Simulation summary

| Formula | Space group | System | Theory | Remark | Result |
|---|---|---|---|---|---|
| rhombohedral InGaZnO4 (R3m) with Ti substituting for 11.1% of the In (1.4×10²¹ dopants per cm³) | - | crystalline, Ga and Zn in distinct layers, ordered neutral dopants, lattice constants fixed at pristine r2SCAN values, SOC neglected | TASK on r²SCAN geometries | not checked against measurements; dopant states pin the Fermi level, so the carrier count is an estimate | mean energy of the second-lowest majority-spin Ti d level in the conduction band (above the valence band edge) 4.25 eV; bottom of the second-lowest majority-spin Ti d level in the conduction band (above the valence band edge) 4.20 eV; top of the second-lowest majority-spin Ti d level in the conduction band (above the valence band edge) 4.29 eV; filling of the second-lowest majority-spin Ti d level in the conduction band 0.0 %; share on Ti of the second-lowest majority-spin Ti d level in the conduction band 85 % |
| amorphous Ta2O5 with 4.7 OH per nm² | - | reaction O-H* + Ru(dmbd)(CO)3 → O-Ru(CO)3(dmbd·H)* (Ru(dmbd)(CO)3 = tricarbonyl(2,3-dimethylbutadiene)ruthenium), 1.27 nm² cell | ωB97M-V//r²SCAN+rVV10 | r2SCAN+rVV10 missed its lab check on barriers; a lower path may exist; one patch of a glass that a learned potential made; the slab has a lower form | activation barrier from the adsorbed state 0.94 eV; E_TS relative to the separated reactants -0.25 eV |
| GaAs (gallium monoarsenide) | - | interstitial H atom (H_{i}), defect charge of -1 | HSE | from a small supercell, whose images affect the defect strongly | hydrogen–arsenic separation for the 4th to 6th closest neighbouring arsenic atoms 2.90 Å; H–As stretching force constant for the 4th to 6th nearest As atoms 1.3 eV/Å² |
| amorphous In-Ga-Zn oxide (In:Ga:Zn = 1:3:2) | - | In atom (neighbours O at 2.11, 2.15, 2.19, 2.20, 2.24 and 2.28 Å; nearest metal Ga at 3.01 Å), defect-free, quenched sample 5 | r²SCAN ΔSCF | not checked against measurements; a learned potential made the glass | In 3d BE shift vs. mean In BE of the defect-free film 0.07 eV |
| AlCl3/α-cristobalite SiO2(101) with 4.9 Si–H nm⁻² | - | adsorbed without dissociation, 0.61/nm² | HSE06-D3//r²SCAN+rVV10 | not checked against measurements; counts from the monomer, though the vapour can be largely dimers | adsorption energy, negative when adsorption is favourable -1.07 eV |
| Mo (110), bare | - | MoOCl4 adsorbed on a full inhibitor layer of butanethiol (bound by BuSH → C4H9S* + ½ H2; 5.9 per nm²), less one molecule per cell,, supercell area of 1.54 nm² | r²SCAN+rVV10 | the inhibitors move aside, over an unknown barrier | shortest adsorbate–surface Cl–Mo distance (Cl of the adsorbate, Mo of the surface) 2.46 Å; shortest adsorbate–surface O–Mo distance (O of the adsorbate, Mo of the surface) 2.06 Å; smallest adsorbate–substrate Mo–Mo separation 2.78 Å; vertical position of the precursor's Mo atom relative to the topmost non-hydrogen atom of the unperturbed layer, positive above -4.7 Å; Bader charge of the adsorbate -2.46 e |
| gaseous As(OEt)⁺ | - | doublet, cation of: ethoxoarsenic | ωB97X-D3(BJ) | - | As-O internuclear distance 1.661 Å |
| tetragonal (P42/nmc) Hf0.5Zr0.5O2 with Gd on 6.25% of the cation sites and compensating vacancies on 1.56% of the O sites | - | clamped to the polar phase's (111) plane at +3% biaxial strain, in its own lowest orientation, one quasi-random Hf15Zr15Gd2O63 cell | GGA-PBEsol | the same calculation in r2SCAN+rVV10 missed its lab check; the tetragonal cell is distorted, and is tetragonal only on average | relative energy (polar Pca2_1 film = 0) -7.0 meV per formula unit |
| bare wurtzite ZnO(10-10) | - | reaction Zn(CH3COO)* + CH3COOH(g) → Zn(CH3COO)2* + H* (on O) at a top Zn atom (originally bonded to 3 O), 1.34 nm² cell | ωB97M-V//r²SCAN+rVV10 | not checked against measurements; a state may be metastable | ΔE_uptake of the ligand -1.77 eV |
| Ge(001) 2×1 surface with the first layer replaced by Si, without co-adsorbates | - | reaction H* + H* → H2(g) (recombinative desorption) at neighbouring atoms of two dimers in one row (Si-H and Si-H), surface supercell of 2.56 nm² | r²SCAN+rVV10 | this method missed its lab check on barriers; a bare dimer is flat rather than buckled in some state; a state with two lone dangling bonds may have a lower, spin-polarized form | barrier height 2.27 eV; backward barrier from the adsorbed products 0.20 eV |
| gaseous Ta(NtBu)Br2⁻ | - | singlet, anion of: dibromo(tert-butylimido)tantalum | PBE0-D3(BJ)//ωB97X-D3(BJ) | a ground state's spin is unsure | ΔE_elec(triplet − singlet) 0.03 eV |
| bare (0001)-oriented cobalt surface | - | surface Co atom (bonded to H and 9 Co; level with the adsorbate-free surface's top heavy atom; one of 2 alike) beside reacted H2 (split into 2 × H (on Co)), θ = 1.19 nm⁻² | r²SCAN+rVV10 | other products may be lower | Co–H bond length 1.63 Å; minimum bond distance r_min(Co–Co) 2.38 Å; maximum bond distance r_max(Co–Co) 2.52 Å |
| Sc-doped monoclinic Hf0.5Zr0.5O2 (P21/c) with Sc on 12.5% of cation sites and charge-compensating vacancies on 3.12% of O sites | - | Hf14Zr14Sc4O62 SQS supercell, one configuration, matched to the polar phase's (001) plane at +2% biaxial strain, own lowest-energy orientation | r²SCAN | not checked against measurements | ε_r^S (static, mean) 18.2; static relative permittivity perpendicular to the film, strain fixed, long and twofold axes in-plane 19.9; ε_∞ (mean) 4.59; ε_min^S (static, smallest principal value) 15.9; intermediate principal value of the clamped static dielectric tensor 18.8; highest principal component of the static clamped-strain permittivity 20.0 |
| F atom elimination from gaseous CHF=CF upon electron capture to leave the C2HF⁻ anion | - | parent molecule: 1,2-difluorovinyl radical | r²SCAN-D4//ωB97X-D3(BJ) | not checked against measurements | thermochemical threshold at 0 K 2.72 eV |
| SiO2 on (110)-oriented Si | - | O atom (bonded to 2 Si at 1.63 to 1.64 Å with an angle of 125°; 2.5 Å from the defect's centre; 1.1 Å into the amorphous SiO2 from the interface) at interstitial H (charge +1; 1.4 Å into the Si from the interface) in a stack | HSE | one small model of the interface | q_O (IAO, ground state) -0.89 e |
| am-Ga2O3 | - | defect-free, melt-quenched sample 2 | r²SCAN ΔSCF | such values missed their lab check; a learned potential made the glass | avg. O 1s − Ga 2p BE separation shift (sample minus β-Ga2O3 crystal) -0.12 eV |
| amorphous phase of In-Ga-Zn-O with 5:1:3 cation stoichiometry | - | O atom (bonded to 3 In and 1 Zn; 2.53 Å from the defect) at an O vacancy holding two H (charge 0; as two H on metals; the missing O was bonded to 3 In and 1 Zn; nearest metals In at 2.0 Å, In at 2.5 Å, Zn at 2.5 Å, In at 2.7 Å and In at 2.8 Å) | LAK on r²SCAN geometries | such values missed their lab check; a learned potential made the glass; includes a lasting rearrangement of the glass | C_Q(¹⁷O) 2.71 MHz |
| cyclo[CH2CH2CH2CH2CH2](ads) → cyclo[CH2CH2CH2CH2CH](ads) + H(ads) on the Ni-terminated (100) surface of δ-Ni2Si, indexed with b < a < c | - | - | RPBE//rev-vdW-DF2 | - | activation energy (E_a) relative to the adsorbed reactant state 1.07 eV; transition-state energy referenced to the vapour-phase reactant 1.17 eV |
| H_i near the a-HfO2/1L-WSe2 interface | - | 0.3 Å into the monolayer WSe2 from interface 1, bonded to 1 O at charge +1, bonded to 1 Hf at charge -1, Fermi level at the VBM of monolayer WSe2, against H2 molecules | r²SCAN+rVV10 | one site in one model; its depth differs with its charge; not checked against measurements | E^f (q = +1) -0.56 eV; E^f (q = -1) 1.49 eV |
| the reaction MoF* + H* → Mo* + HF* on Si-terminated tetragonal MoSi2(112) | - | - | RPBE//rev-vdW-DF2 | the saddle is only one stage's, and another may be higher; DFT didn't follow the whole path; the top lies below the separated reactants or products | transition-state energy relative to the separately adsorbed reactants 1.99 eV |
| gas-phase reaction Al(CH3CH(CH2)CH3)2(Me-amd) → Al(CH3CH(CH2)CH3)(Me-amd) + CH3CH(CH2)CH3 | - | Me-amd: N,N'-dimethylacetamidinate | ωB97M(2)//PBE0-D3(BJ) | not checked against measurements | reaction enthalpy at 298 K 346.6 kJ/mol |
| CuAl2 (copper dialuminide) | I4/mcm | isolated 2.26 nm thick (110) slab, 21 atomic layers, symmetric Al termination, as-cut d_12 = 1.35 Å to the subsurface Al layer | PBEsol on rescaled r²SCAN geometries | this method missed its lab check on elements' work functions | work function 4.44 eV |
| the reaction CH2NH2* → CHNH2* + H* on Si-terminated HfSi(210) (axes b < c < a) | - | - | harmonic transition-state theory on optB88-vdW//rev-vdW-DF2 | the same calculation in rev-vdW-DF2 missed its lab check on barriers | decadic logarithm of the forward rate coefficient in s⁻¹ at 200 °C 5.4; decadic logarithm of the forward rate coefficient in s⁻¹ at 300 °C 6.7; decadic logarithm of the forward rate coefficient in s⁻¹ at 400 °C 7.6; common logarithm of the rate constant of the back reaction in s⁻¹ per site, at 300 °C and unit coverages 4.5 |
| free-standing (101) slab of tetragonal (P42/nmc) HfO2 with 5 cation layers | - | hkl in the 3.6 × 3.6 × 5.2 Å cell setting, 6 H2O/45 Å² adsorbed on each face | r²SCAN+rVV10 | the same calculation in HSE06 missed its lab check; some molecules are loosely bound and turn easily; sensitive to the arrangement of H; the k-mesh can miss a band edge | IP (bulk VBM, average of both sides) 5.64 eV |
| N2O on hydroxylated h-La2O3(0001) (10.0 OH/nm²) | - | adsorbed without dissociation, 0.83/nm² | r²SCAN+rVV10 | one of several forms of this termination; the surface is metastable, as it has a lower form | deformation energy of the substrate 0.03 eV; ΔE_def of the adsorbate 0.00 eV; interaction energy of adsorbate and substrate frozen in their adsorbed geometries -0.37 eV; nonlocal dispersion component of E_ads -0.18 eV; ΔZPE of adsorption 0.02 eV; highest normal-mode wavenumber of the adsorbate in the harmonic approximation 2349 cm⁻¹ |
| amorphous In-Ga-Zn oxide (In:Ga:Zn = 4:2:3) | - | O atom (bonded to 1 In, 1 Ga and 1 Zn; 2.50 Å from the defect) at an O vacancy holding one H (charge -1; as H on metal; the missing O was bonded to 2 In and 2 Ga; nearest metals In at 1.5 Å, Zn at 1.7 Å, In at 2.3 Å, Ga at 2.8 Å and Ga at 3.7 Å) | LAK on r²SCAN geometries | such values missed their lab check; a learned potential made the glass; metals trap two of the electrons, and in HSE06 such forms are almost never as stable as charge +1 | C_Q(¹⁷O) 5.73 MHz |
| TaSi2 | P6222 | interstitial F, another low site, F next to 2 Si and 1 Ta, 1.16 Å from the nearest ideal Si site | PBEsol on rescaled r²SCAN geometries | not checked against measurements | energy relative to the most stable r2SCAN site (F with 1 Si and 2 Ta neighbors) excluding zero-point energy 0.11 eV |
| W (110), bare | - | reaction HfCp(NMe2)3 → C11H22HfN3* + H* (by C-H scission; HfCp(NMe2)3 = (cyclopentadienyl)tris(dimethylamido)hafnium) at a full inhibitor layer of diethyl sulfide (bound by Et2S → C2H5S* + C2H5*; 2.7 per nm²), less one molecule per cell,, 1.48 nm² surface unit cell, gas-phase pressure of 10 Pa | transition-state theory on optB88-vdW//r²SCAN+rVV10 | not checked against measurements; an unconfirmed saddle; the inhibitors move aside, over an unknown barrier; with estimated vibrations | Arrhenius activation energy of the reaction from the adsorbed state at 250 °C 0.37 eV; log k (base 10, k in s⁻¹) for the surface reaction from the adsorbed state at 250 °C 9.5; log10 of the backward rate constant (s⁻¹) at 250 °C 7.5; log10 of the reaction probability per surface collision at 250 °C -2.3 |
| InP (indium monophosphide) | - | interstitial Cu atom (Cu_{i}), defect charge of +1 | r²SCAN | - | distance between Cu and its 3 nearest P neighbours 2.39 Å; distance between Cu and its 3 nearest In neighbours 2.77 Å; d(Cu–P) for the 4th nearest P atom 3.30 Å |
| gas-phase ligand exchange Pt(acac)2 + AlCl3 → Pt(acac)Cl + Al(acac)Cl2 | - | acac: acetylacetonate | ωB97M-V//ωB97X-D3(BJ) | not checked against measurements | enthalpy of reaction at 298 K -30.6 kJ/mol; ΔG_r at 1 bar and 100 °C -49.6 kJ/mol; ΔG_r at 1 bar and 200 °C -54.6 kJ/mol; ΔG_r at 1 bar and 300 °C -59.5 kJ/mol; ΔG_r at 1 bar and 400 °C -64.4 kJ/mol |
| reaction Ru(Me-amd)2(CO)2(g) + SiH3CH3(g) → RuSi(s) + 2 CH3NCCH2(g) + 2 HCN(g) + 2 CO(g) + 4 H2(g) + CH4(g) | - | Me-amd: N,N'-dimethylacetamidinate | optB88-vdW//rev-vdW-DF2 | this method missed its lab check, putting depositions too far uphill | ΔE_elec of reaction 7.44 eV; thermodynamic driving force as ΔG of reaction at 200 °C, each gas at 1 bar 0.37 eV; thermodynamic driving force as ΔG of reaction at 300 °C, each gas at 1 bar -0.88 eV; thermodynamic driving force as ΔG of reaction at 400 °C, each gas at 1 bar -2.13 eV |
| Ti_6 cluster adsorbed on a freestanding MoS2 monolayer with a top-side S vacancy concentration of 1/16 | - | unreacted with the surface | HSE06+D3(BJ)//r²SCAN+rVV10 | the same calculation in r2SCAN+rVV10 missed its lab check; rests on an intact structure that is metastable against reacting with the surface; the flat form isn't level | energy of the heaped or upright form less the flat-lying form 0.00 eV |